Simulation summary

According to r2SCAN+D3(BJ)-ATM, Sr2HfZrO6 [I4/m] has an E_f of -3.66 eV/atom.